{"formula": "Ni4ZnO5", "case": "(001) film, about 7 Å thick ({110} on the underlying cubic axes), with Fe for the outermost Ni", "xc": "PBEsol+U", "maximum atom-resolved spin moment [Bohr magnetons]": 3.692}
{"formula": "Mn2FeNi", "sg": "I-4m2", "xc": "DFT (PBEsol)", "remark": "doubtful: a reported test of magnetic order or of stability may not show what is said of it", "maximum atom-resolved spin moment [Bohr magnetons]": 2.005}
{"formula": "Zn2Cr3O8", "sg": "C2/m", "case": "(100) surface, 9.5 Å thin film", "xc": "hybrid DFT (HSE06)", "maximum atom-resolved spin moment [Bohr magnetons]": 1.827}
{"formula": "Mo3ReS7Te", "sg": "Pm", "xc": "HSE06+D3(BJ)", "maximum atom-resolved spin moment [Bohr magnetons]": 0.544}